Within HSE06-D3(BJ)//r2SCAN+rVV10, the reaction Ge-H* + AlMe2(OiPr) → Ge-Me* + AlHMe(OiPr) (ligand's swap with surface hydrogen) on Ge(100)-(2×1)-H with singly H-terminated dimer atoms (periodic surface cell, 1.28 nm²) (remark: not checked against measurements) is found to have an activation barrier (from the adsorbed state) of 1.13 eV, a transition-state energy (relative to the separated reactants) of 0.38 eV, a reverse barrier (from the adsorbed products) of 0.97 eV and an overall barrier (largest rise from any state to a later one, desorption included) of 1.13 eV.
Within r2SCAN+rVV10, the etch step (*Ge)(*Si)SiCl2 + Cl2(g) → (*Ge)SiCl3 + *SiCl (Cl2 breaking the Si-Si back bond; once the site has reacted with 1 Cl2) on Si0.5Ge0.5(100)(2×1) with one Cl per dimer atom (1.22 nm^2 surface supercell) (remark: not checked against measurements; includes the strain of a crowded layer; one random arrangement of the alloy) is found to have an adsorption energy before reaction (negative if bound) of -0.20 eV and a reaction energy (from the separated reactants to the product) of -2.83 eV.
Diffusion of interstitial S in TaC (space group Fm-3m, cubic) (in its stable configuration S displaces C and occupies its site, at the highest-energy transition state for 3D diffusion, S coordinated by 4 C and 3 Ta) was studied in r²SCAN, where its Bader charge of S equals -0.52 e and its Bader volume of S equals 11.0 Å³.
the reaction AlI3* → AlI2* + I* on Al-terminated θ-CuAl2(001) precovered with 15.7 Al per nm² (cell cross-section 1.46 nm^2) was studied in harmonic transition-state theory on r2SCAN+rVV10//rev-vdW-DF2 (remark: the same calculation in rev-vdW-DF2 missed its lab check on clean surfaces' barriers; may be too fast, as any rise to the separated fragments isn't counted), where its log10 of the reaction probability per collision from the gas (300 °C) equals 0.0.
Br trapped at a vacancy of Al in TiAl3 (space group I4/mmm) (the lowest of the inequivalent Al sites) was studied in r2SCAN+rVV10 on rescaled r2SCAN geometries (remark: not checked against measurements), where its log10 of the vacancies per host atom needed to trap half of the Br (100 °C) equals -71.6, its log10 of the vacancies per host atom needed to trap half of the Br (400 °C) equals -39.5 and its log10 of the vacancies per host atom needed to trap half of the Br (800 °C) equals -24.6.
Within r²SCAN, Nb impurity in Ti2N (space group P42/mnm, tetragonal) (rich limits from the elemental reference phases or the onset of spontaneous vacancy formation, neglecting secondary compound phases) (remark: not checked against measurements) is found to have an equilibrium activation energy of diffusion as an interstitial, from its most stable site (Ti-rich) of 6.05 eV and an equilibrium activation energy of diffusion as an interstitial, from its most stable site (N-rich) of 8.26 eV.
Within r2SCAN on HSE06 geometries, the (H_i–Ti_Hf) defect complex in ferroelectric orthorhombic HfO2 (charge +2, spin 1/2, about C1 symmetry, nucleus: O with 1 Ti at 1.89 Å and 2 Hf at 2.23 to 2.55 Å, 2.23 Å from the atom with the most spin) (remark: the electron may be partly the host's own; in a test radical the isotropic part was over 25% off the all-electron value) is found to have an isotropic ¹⁷O hyperfine coupling a of -70.5 MHz and an axial ¹⁷O hyperfine coupling b (A∥ = a + 2b) of -69.3 MHz.
one Ag atom filling a single Ti vacancy 0.2 Å beneath the Si/Ti-terminated (0001) facet of Ti5Si3 was studied in r2SCAN+rVV10 on rescaled rev-vdW-DF2 geometries (remark: the same calculation in rev-vdW-DF2 missed its lab check on pure metals; the slab may have a lower magnetic state; reference state: not fully relaxed), where its segregation energy (from the like site 5.1 Å deep, negative if this site is favored) equals -1.36 eV.